KIrSe2 in R3m, no. 160
functional: DFT (PBEsol)
computed electronic band gap: 0.84 eV

LaNiO2 in P4/mmm, -2.4% biaxial strain in the (001) plane, other dimensions held
functional: HSE06 hybrid DFT
computed electronic band gap: 0.00 eV